Simulation summary

With r2SCAN+SOC, we obtain for TiPtAl in No. 194 (+2.4% axial strain along [11-20] at fixed cross-section) a DOS near EF (about ±0.2 eV) of 0.621 states/eV per atom.
With PBE0-1/3, we obtain for Al6As5Sb in P3m1 (+3% biaxial strain in the (0001) plane) a calculated bandgap of 2.56 eV.
Calculations on ZnTe in No. 181 (+2.25% axial strain along [0001] at fixed cross-section) with LAK yield an elastic strain energy of 4.012 meV atom⁻¹ and a σ (uniaxial, tension positive) of 1.979 GPa.
Calculations on alpha-ZnP2 (under +4.5% shear between [001] and [100]) with PBEsol yield an elastic strain energy of 5.708 meV atom⁻¹ and a shear stress of 2.096 GPa.